Calculated properties

| crystal | system | functional | remark | conduction band minimum below the vacuum level [eV] |
|---|---|---|---|---|
| GeSSe | sheet, +2% biaxial strain in its plane | PBE+D3(BJ)-ATM+SOC | doubtful | 5.98 |
| GeBi2Te4 | sheet | MS2 | doubtful | 4.78 |
| BiSbSe2Te | ultrathin sheet | PBE+D3 | - | 4.66 |
| GeSb2SeTe3 | ultrathin sheet, in-plane ε_xx = ε_yy = +1.5% | HSE06@PBE | doubtful | 4.82 |
| WSSe | sheet, +1% biaxial strain in its plane | HSE06@PBE | - | 3.39 |
| GeBiSbSe4 | sheet | r2SCAN meta-GGA | doubtful | 5.58 |
| SnSe | ultrathin sheet, in-plane ε_xx = ε_yy = +0.75% | HSEsol | - | 3.41 |
| ordered In0.5Ga0.5S | ultrathin sheet, in-plane ε_xx = ε_yy = -1.5% | DFT (PBEsol) | doubtful | 4.35 |
| SnScSbTe4 | ultrathin sheet | PBEsol+SOC | doubtful | 5.27 |
| Hf4S3Te3Se2 | ultrathin sheet, in-plane ε_xx = ε_yy = +2% | WC | - | 5.07 |
| HfPtS2Se2 | sheet | r2SCAN meta-GGA | doubtful | 5.21 |
| VS2 | ultrathin sheet | PBEsol+U | - | 5.67 |